{"formula": "amorphous In-Ga-Zn oxide (In:Ga:Zn = 4:2:3)", "case": "Zn atom (bonded to 3 O; to 4 O without the defect; 1.94 Å from the defect) at an O vacancy holding one H (charge -1; as H on metal; the missing O was bonded to 1 In, 1 Ga and 2 Zn; nearest metals Ga at 1.7 Å, Zn at 1.9 Å, Zn at 1.9 Å, In at 2.6 Å and Ga at 3.2 Å)", "xc": "DFT-r2SCAN", "remark": "not checked against measurements; a learned potential made the glass; metals trap two of the electrons, and in HSE06 such forms are almost never as stable as charge +1; without the cell's charged background, about 0.2 eV higher per unit of positive charge; with the core hole its sign may differ", "initial-state chemical shift of the Zn 1s binding energy from its mean in the defect-free film [eV]": 0.82, "Zn 1s binding energy shift in the initial-state approximation, relative to the same atom without the defect [eV]": 0.74}
{"formula": "As vacancy near the interface of Al2O3 on an As-terminated In0.5Ga0.5As(001) surface", "case": "1.1 Å into the In0.5Ga0.5As from interface 1, the upper As-terminated (001) face of In0.5Ga0.5As against Al2O3, at a site bonded to 1 Al + 1 Ga + 1 In", "xc": "DFT-HSE06", "remark": "one site in one model; not converged with the cell's size; this method missed its lab check; includes rebonding", "ΔQ between the relaxed geometries of charge states +3 and +1 [amu^½ Å]": 20.2}
{"formula": "gas-phase conversion of TiF2I2 to TiF3I via protonolysis by HF with release of HI", "xc": "transition-state theory with Eckart tunneling on ωB97M-V//ωB97X-D3(BJ)", "remark": "this method missed its lab check on rates", "log₁₀ reaction probability per collision (100 °C, high-pressure limit)": -7.4, "log₁₀ reaction probability per collision (200 °C, high-pressure limit)": -6.7, "log₁₀ reaction probability per collision (300 °C, high-pressure limit)": -6.2, "log₁₀ reaction probability per collision (400 °C, high-pressure limit)": -5.8}
{"formula": "a-In-Ga-O (cation ratio In:Ga = 3:1)", "case": "O atom (bonded to 4 In; 3.02 Å from the defect) at an O vacancy with one H 3.2 Å away (charge -1; as H on metal; the missing O was bonded to 4 In; the metals nearest to the vacant site are In at 1.8 Å, In at 1.8 Å, In at 2.4 Å, In at 3.8 Å and In at 3.8 Å)", "xc": "DFT-r2SCAN", "remark": "such values missed their lab check; a learned potential made the glass; metals trap two of the electrons, and in HSE06 such forms are almost never as stable as charge +1", "C_Q (e²qQ/h) of ¹⁷O [MHz]": -1.43, "EFG asymmetry parameter η": 0.81}
{"formula": "adjacent Ga_B + H_ads pair in freestanding 1L h-BN", "xc": "r2SCAN+rVV10 with spin–orbit coupling", "remark": "such values missed their lab check", "(+/0) level relative to the valence band maximum [eV]": 0.47, "ε(+1/0) − E_vac [eV]": -5.58, "acceptor ionization energy (0/−) [eV]": 2.05, "ε(0/-1) − E_vac [eV]": -3.99}
{"formula": "gaseous HfH(NMe2)2", "case": "name: bis(dimethylamido)hydridohafnium", "xc": "CCSD(T)//ωB97X-D3(BJ)", "remark": "not checked against measurements", "vertical ionization energy [eV]": 5.86, "adiabatic ionisation potential (AIP) [eV]": 5.73, "VDE of the anion [eV]": 0.41}
{"formula": "the gas-phase protolysis WOF3I + HI → WOF2I2 + HF", "xc": "CCSD(T)//ωB97X-D3(BJ)", "remark": "the same calculation in ωB97M-V missed its lab check on activation energies; its basis overbinds saddles with such heavy atoms, so the barrier is probably too low", "298 K activation enthalpy for the singlet channel measured from the separated-reactant asymptote [kJ/mol]": 42.7}
{"formula": "second transition state for cleavage of the Ga–N bond in the GaN cluster model GaF2(H2O)-NHGa(OH)2(H2O) by HF2⁻ in water", "case": "3 further explicit waters, etchant at 1 mol/L, a path on which the metal first binds the new group; at this point: Ga-F forms", "xc": "ωB97M-V/SMD//B3LYP-D4", "Ga(central)–N(leaving) Wiberg index": 0.57, "IAO charge on the central Ga atom [e]": 1.47, "IAO partial charge of the leaving nitrogen atom [e]": -0.95, "Wiberg bond index (WBI) for the incipient Ga–F bond": 0.09}
{"formula": "alpha-quartz germania", "sg": "P3121", "case": "Be(i), lowest-energy state along the hop path", "xc": "DFT-PBEsol", "remark": "not checked against measurements", "lowest principal value of the force dipole tensor at defect charge q = +2, Fermi level at the top of the valence band (positive when it dilates the crystal) [eV]": -3.0, "elastic dipole P_mid (intermediate eigenvalue, positive for outward expansion of the crystal), charge +2, EF = VBM [eV]": 1.3, "maximum principal elastic dipole, charge +2, EF − E_VBM = 0 (positive for expansion) [eV]": 2.2}
{"formula": "gaseous IrCp(PF3)", "case": "name: (cyclopentadienyl)(trifluorophosphine)iridium", "xc": "G0W0@ωB97X-D3(BJ)//ωB97X-D3(BJ)", "remark": "not checked against measurements; a ground state's spin is unsure", "binding energy of occupied level 7, counted from the highest, with levels of like energy grouped [eV]": 9.8, "binding energy of occupied level 8, counted from the highest, with levels of like energy grouped [eV]": 10.1, "binding energy of occupied level 9, counted from the highest, with levels of like energy grouped [eV]": 10.4, "binding energy of occupied level 10, counted from the highest, with levels of like energy grouped [eV]": 10.7, "binding energy of occupied level 11, counted from the highest, with levels of like energy grouped [eV]": 11.2, "binding energy of occupied level 12, counted from the highest, with levels of like energy grouped [eV]": 12.9}
{"formula": "gas-phase reaction Hf(CH3O)(MeCp)2(CH3) + Si(O)(OSiH3)2 → Hf(OSi(OCH3)(OSiH3)2)(MeCp)2(CH3)", "case": "second reactant: a molecular model of a silanone, which is an Si=O; surface modeled: silica", "xc": "ωB97X-D3(BJ)", "Hirshfeld charge at the Hf center of the product [e]": 0.58, "Hirshfeld atomic charge of the silicon at the reaction centre in the product [e]": 0.57}
{"formula": "interstitial-type B defect near the boundary of non-crystalline Al2O3 on non-crystalline InGa3Zn2O8", "case": "1.4 Å into the amorphous InGa3Zn2O8 from interface 2, bonded to 4 O at charge +3, bonded to 1 Ga + 2 O at charge +1", "xc": "DFT-HSE06", "remark": "one site in one model; shallow levels aren't counted; includes a wider rearrangement of the stack; its depth differs with its charge", "charge state stable throughout the band gap of amorphous InGa3Zn2O8 [e]": 3}
{"formula": "the reaction Ni(CH3C(CH2)CH3)Cl* → NiCl* + CH3C(CH2)CH3* on Al-terminated Ni2Al3(10-11)", "xc": "harmonic transition-state theory on RPBE//rev-vdW-DF2", "log₁₀ of the forward rate constant kf (s⁻¹) at 200 °C": 8.6, "log₁₀ of the forward rate constant kf (s⁻¹) at 300 °C": 9.6, "log₁₀ of the forward rate constant kf (s⁻¹) at 400 °C": 10.3, "log10 of the reverse rate constant in s⁻¹ at 300 °C, per site at unit coverages": 7.0}
{"formula": "amorphous In-Zn oxide (In:Zn = 2:1)", "case": "In atom (bonded to 6 O at 2.12 to 2.26 Å), defect-free, quenched sample 3", "xc": "LAK on r2SCAN geometries", "remark": "such values missed their lab check, which had only other elements; a learned potential made the glass", "¹¹⁵In nuclear quadrupole coupling constant (C_Q) [MHz]": -54}
{"formula": "tetragonal STO", "sg": "I4/mcm", "case": "Re(Ti), μ_tot(q = +1) = 2 μB, μ_tot(q = 0) = 3 μB", "xc": "HISS", "remark": "depends on the cell's size; may include a distortion of the host itself", "mass-weighted atomic displacement between the relaxed +1 and 0 charge states [amu^½ Å]": 1.57, "largest atom displacement on changing charge state, +1/0 [Å]": 0.09}
{"formula": "a-In-Zn-O (cation ratio In:Zn = 5:1)", "case": "In atom (bonded to 5 O at 2.08 to 2.24 Å), undefected host, quenched structure no. 6", "xc": "r2SCAN with semicore states", "remark": "such values missed their lab check, which had only other elements; a learned potential made the glass", "¹¹⁵In nuclear quadrupole coupling constant (C_Q) [MHz]": 278}
{"formula": "m-zirconium dioxide", "case": "(F(O)–Sc(Zr)) defect complex, charge +1, spin 1/2, on the O site with 3 Zr at a mean 2.09 Å, about C1 symmetry, nucleus: O with 3 Zr at 2.06 to 2.15 Å, 2.72 Å from the atom with the most spin", "xc": "DD-PBE0 on HSE06 geometries", "¹⁷O isotropic hyperfine coupling constant [MHz]": -4.70, "axial component of the ¹⁷O hyperfine tensor, (A∥ − A_iso)/2 [MHz]": -7.66, "¹⁷O quadrupole coupling constant [MHz]": 0.78, "Voronoi spin population of the atom [electrons]": 0.043}
{"formula": "a-Ga-Zn-O (cation ratio Ga:Zn = 5:1)", "case": "O atom (bonded to 2 Ga and 1 Zn; 3.27 Å from the defect) at an O vacancy (charge +2; the missing O was bonded to 3 Ga; nearest metals Ga at 2.2 Å, Ga at 2.4 Å, Ga at 2.5 Å, Ga at 2.5 Å and Ga at 2.8 Å)", "xc": "HSE06 on r2SCAN geometries", "remark": "such values missed their lab check; a learned potential made the glass; includes a lasting rearrangement of the glass", "C_Q (e²qQ/h) of ¹⁷O [MHz]": 6.03}
{"formula": "Rh(acac)(CO)2 on the Rh(211) surface with a preadsorbed O coverage of 7.9 nm⁻²", "case": "1.78 nm² cell, acac: acetylacetonate", "xc": "RPBE//rev-vdW-DF2", "remark": "the same calculation in rev-vdW-DF2 missed its lab check on clean surfaces; the surface itself rearranges; an adsorbed state may be short-lived; it binds differently on the clean surface", "weakening of adsorption relative to the clean surface (positive if weaker) [eV]": 2.00}
{"formula": "OH-terminated amorphous InGaZnO4 (6.9 OH nm⁻²)", "case": "band of the bend of OH bonded to Ga (one mode per cell) at the reacting site after the step O-SiH3* + H2O → O-SiH2(OH)* + H2 (earlier: SiH3(NiPr2) binds at O-H and loses NiPr2 as HNiPr2), 1.2 nm² supercell", "xc": "DFT-PBEsol", "remark": "such values missed their lab check in r2SCAN+rVV10; one small patch, and a learned potential made the glass; the product may have lower forms", "harm. freq. [1/cm]": 824}
{"formula": "SiF3-NHSiF3 + HF reaction in water (Si–N bond breaking, silicon nitride cluster model)", "case": "microsolvated by 3 extra waters, 1 mol/L etchant, associative route", "xc": "ωB97M-V/SMD//B3LYP-D4", "remark": "this method missed its lab check; in ωB97M-V/SMD it lies below a neighboring minimum, so is no barrier from that side", "Gibbs free energy of TS3 (H transfer) relative to the separated reactants at 25 °C [kJ/mol]": 0.2}
{"formula": "amorphous indium gallium zinc oxide with an atomic ratio of In:Ga:Zn = 1:3:6", "case": "Zn atom (bonded to 4 O; to 5 O without the defect; 2.39 Å from the defect) at an O vacancy (charge 0; the missing O was bonded to 2 Ga and 1 Zn; nearest metals Ga at 1.0 Å, Ga at 2.0 Å, Zn at 2.4 Å, Zn at 3.1 Å and Zn at 3.6 Å)", "xc": "DFT-r2SCAN", "remark": "not checked against measurements; a learned potential made the glass; with the core hole its sign may differ", "initial-state chemical shift of the Zn 1s binding energy from its mean in the defect-free film [eV]": 0.16, "Zn 1s binding energy shift in the initial-state approximation, relative to the same atom without the defect [eV]": 0.49}
{"formula": "amorphous indium gallium zinc oxide with an atomic ratio of In:Ga:Zn = 3:1:1", "case": "O atom (bonded to 4 In at 2.11 to 2.61 Å), undefected host, quenched structure no. 7", "xc": "LAK on r2SCAN geometries", "remark": "such values missed their lab check; a learned potential made the glass", "C_Q (e²qQ/h) of ¹⁷O [MHz]": 3.79}
{"formula": "amorphous indium gallium zinc oxide with an atomic ratio of In:Ga:Zn = 1:3:2", "case": "Zn atom (bonded to 4 O; 3.33 Å from the defect) at interstitial H (charge +1; as a hydroxyl; nearest metals Ga at 2.4 Å, Zn at 2.6 Å, In at 3.0 Å, Ga at 3.1 Å and Zn at 3.3 Å)", "xc": "HSE06 on r2SCAN geometries", "remark": "such values missed their lab check; a learned potential made the glass", "QCC C_Q for Zn-67 [MHz]": 32.6}